[GGA-PBEsol] WTiO₄ [P2₁], neutral titanium on the tungsten site, 24-atom simulation cell, with respect to the elemental phases: ΔEf = -3.88 eV
[MACE-MPA-0 (machine-learned potential)] Ta2Mo3S10, neutral S vacancy (site 1 of 5) in a sheet, 30-atom cell, from the pure elements: ΔEf = 2.33 eV
[r²SCAN+SOC] La₃RhIn₃Si₂ [P31m], neutral vacant silicon site, 27-atom simulation cell, with respect to the elemental phases: ΔEf = 1.48 eV
[r²SCAN] Cs2BaSn2Te4 [C2/m], neutral H interstitial, 27-atom cell, from the pure elements: ΔEf = 1.10 eV
[r²SCAN] ordered Hg₀.₅Zn₀.₅Te [P1], neutral vacant tellurium site (site 2 of 6), 24-atom simulation cell, with respect to the elemental phases: ΔEf = 1.44 eV
[MACE-MPA-0 (machine-learned potential)] Cd₆STe₅ [P3m1], neutral vacant cadmium site (site 1 of 6), 36-atom simulation cell, with respect to the elemental phases: ΔEf = 1.68 eV
[GGA-PBEsol] Sn₃S₂Se₄, neutral vacant tin site (next to 1 S and 5 Se) in a sheet, 27-atom simulation cell, with respect to the elemental phases: ΔEf = 2.47 eV
[MACE-MPA-0 (machine-learned potential)] SnGe₁₃ [Imm2], neutral vacant germanium site (site 3 of 7), 28-atom simulation cell, Sn-rich chemical potentials (remark: doubtful: a label or description may not fit the structure that was computed): ΔEf = 1.08 eV
[MACE-MPA-0 (machine-learned potential)] La₂Y₃ScTe₆ [P1̄], neutral lanthanum on the yttrium site (site 1 of 2), 36-atom simulation cell, with respect to the elemental phases: ΔEf = -0.59 eV
[SOGGA11] Y₆GaSn₂ [P6̄2m], neutral vacant tin site, 27-atom simulation cell, with respect to the elemental phases (remark: doubtful: it includes the strain energy of another functional's geometry): ΔEf = 3.25 eV
[LDA] infinite-layer CaCuO₂, neutral lithium in an interstitial position, 32-atom simulation cell, with respect to the elemental phases (remark: doubtful: it includes the strain energy of another functional's geometry): ΔEf = -0.55 eV
[rMS-RPBEl] Cr₄InGeC₂ [P6̄m2], neutral indium self-interstitial, 32-atom simulation cell, with respect to the elemental phases (remark: doubtful: it includes the strain energy of another functional's geometry): ΔEf = 6.41 eV
[HSE] ordered In₀.₄Ga₀.₂Al₀.₄As [Imm2], neutral aluminum on the indium site (site 1 of 2), 30-atom simulation cell, with respect to the elemental phases (remark: doubtful: it includes the strain energy of another functional's geometry): ΔEf = -0.57 eV
[PBEsol+D3(BJ)] Ga₂Al [P4/mmm], neutral aluminum self-interstitial, 54-atom simulation cell, Ga-rich chemical potentials: ΔEf = 0.34 eV
[SG4] Au3Ag7In2 [P3m1], neutral In vacancy (next to 3 Ag, 3 Au and 6 In), 48-atom cell, from the pure elements (remark: doubtful: it includes the strain energy of another functional's geometry): ΔEf = 0.19 eV
[HSE] MgSc2Ge2 [P4/mbm], neutral C interstitial, 30-atom cell, from the pure elements (remark: doubtful: it includes the strain energy of another functional's geometry): ΔEf = 0.36 eV
[SevenNet-l3i5 (machine-learned potential)] Fe₃PtPd₂ [Pmmm], neutral vacant palladium site, 36-atom simulation cell, with respect to the elemental phases: ΔEf = 2.23 eV
[r²SCAN] SrMnP [P4/nmm], neutral vacant strontium site, 24-atom simulation cell, with respect to the elemental phases (remark: doubtful: it includes the strain energy of another functional's geometry): ΔEf = 1.92 eV
[vdW-DF-cx] ZnIn₃AsSe₄ [P1], neutral selenium self-interstitial, 36-atom simulation cell, with respect to the elemental phases (remark: doubtful: it includes the strain energy of another functional's geometry): ΔEf = 1.33 eV
[r²SCAN+D3(BJ)-ATM] LaCu₂Bi₂S₂O₄ [I4/mmm], neutral vacant sulfur site, 33-atom simulation cell, with respect to the elemental phases: ΔEf = 1.71 eV
[MACE-MPA-0 (machine-learned potential)] Mg₃Cd₂HgTe₆ [Cm], neutral vacant cadmium site (site 1 of 2), 36-atom simulation cell, with respect to the elemental phases: ΔEf = 1.54 eV
[PET-OMat-S (machine-learned potential)] Y₃Ru₂Ni [P4/mmm], neutral vacant ruthenium site, 24-atom simulation cell, with respect to the elemental phases: ΔEf = 0.42 eV
[HSE] BaAu₂Ga₂ [I4/mmm], neutral hydrogen in an interstitial position, 25-atom simulation cell, with respect to the elemental phases (remark: doubtful: it includes the strain energy of another functional's geometry): ΔEf = -0.01 eV
[HSE] Hg₅ZnSeTe₅ [P1], neutral zinc self-interstitial, 36-atom simulation cell, with respect to the elemental phases (remark: doubtful: it includes the strain energy of another functional's geometry): ΔEf = 1.63 eV
[HSE] Zn8SSe7 [P1], neutral Se vacancy (site 1 of 5), 32-atom cell, from the pure elements (remark: doubtful: it includes the strain energy of another functional's geometry): ΔEf = 3.71 eV
[PET-OMat-S (machine-learned potential)] RuRh₂ [I4/mmm], neutral vacant rhodium site, 27-atom simulation cell, Ru-rich chemical potentials: ΔEf = 2.37 eV
[AM05] HfNi₆Sb [P4/mmm], neutral vacant nickel site (next to 8 Ni and 4 Sb), 32-atom simulation cell, with respect to the elemental phases (remark: doubtful: it includes the strain energy of another functional's geometry): ΔEf = 0.99 eV
[rVV10] YCu3Al2 [P6/mmm], neutral Al vacancy, 54-atom cell, from the pure elements (remark: doubtful: it includes the strain energy of another functional's geometry): ΔEf = 1.42 eV
[GGA-PBEsol] Y3Pt8Cu [Cm], neutral Cu-on-Pt antisite (site 1 of 4), 36-atom cell, from the pure elements: ΔEf = 0.52 eV
[PET-MAD-S 1.6 (machine-learned potential)] ZrNbMoN3 [P-3m1], neutral H interstitial, 48-atom cell, from the pure elements: ΔEf = 0.92 eV
[BEEF-vdW] MgIn8Bi6 [R-3], neutral In interstitial, 30-atom cell, from the pure elements (remark: doubtful: it includes the strain energy of another functional's geometry): ΔEf = 0.09 eV
[LDA] GaBP₂ [Pmc2₁], neutral boron on the gallium site, 32-atom simulation cell, with respect to the elemental phases (remark: doubtful: it includes the strain energy of another functional's geometry): ΔEf = 0.63 eV